DFT results

- YScTaNbO8 (space group P2): DFT (PBEsol) (remark: doubtful: the cell and its end members may not have kept one structure) ΔH_mix relative to YScNb2O8 (P2) and YScTa2O8 (P2) -0.396 meV/atom